Simulation summary

Q: What does HSE06 give for C_ad on free-standing ML 2H-MoSe₂ (remark: the same atoms are lower as another defect; such sites, shapes and spins missed their lab check)?
A: The out-of-plane height of C above the monolayer's outer atomic plane in the +1 charge state is 0.06 Å, the Bader net charge on carbon in charge state +1 is -0.87 e, the total spin moment, charge state 0 is 2 Bohr magnetons, the d_NN(C–Se), q = 0 is 1.93 Å and the Bader net charge on carbon in charge state 0 is -0.87 e.